crystal & symmetry & functional & remark & E_f [eV atom⁻¹] & measured \\
\hline
tetragonal LaAuTe & P4/nmm & HSE06 hybrid DFT & - & -1.3 & - \\
tetragonal lutetium orthoniobate & P4/nbm & r2SCAN+D3(BJ)-ATM & - & -3.4 & - \\
Ca2HgGe & Fm-3m & DFT (PBEsol) & - & -0.7 & - \\
tetragonal LiBaInSb2 & I-4m2 & DFT-LDA & - & -0.7 & - \\
rhombohedral KSc2NbO6 & R3 & r2SCAN+D3(BJ) & doubtful: it includes the strain energy of another functional's geometry & -3.3 & - \\
tetragonal TaCo2Ni & P4/mmm & HSE06 hybrid DFT & - & -0.1 & - \\
orthorhombic GaScIn2N4 & Cmmm & WC & - & -0.6 & - \\
orthorhombic K2PtS2 & Cmc21 & DFT-LDA & - & -1.1 & - \\
trigonal ZrNbMo & P3m1 & WC & - & 0.0 & - \\
rhombohedral Rb3LuBr6 & R-3 & HSE06 hybrid DFT & - & -2.0 & - \\
PbGe & Imm2 & PET-OMAD-S (machine-learned potential) & - & 0.2 & - \\
rhombohedral AuAlS2 & R-3m & HSE06+D3(BJ) & doubtful: it includes the strain energy of another functional's geometry & -0.9 & - \\
tetragonal Ti4Pt4SnSi3 & I-42m & PET-OMAD-S (machine-learned potential) & - & -0.9 & - \\
rhombohedral Sc2In2AlN5 & R-3m & WC & doubtful: it includes the strain energy of another functional's geometry & -1.2 & - \\
tetragonal zinc monoxide & I4/m & SevenNet-l3i5 (machine-learned potential) & - & -1.4 & ZnO (hexagonal, P63mc): formation enthalpy -350.5 kJ/mol (298 K) \\
tetragonal CaAu2Sn2 & I4/mmm & HSE06 hybrid DFT & - & -0.4 & - \\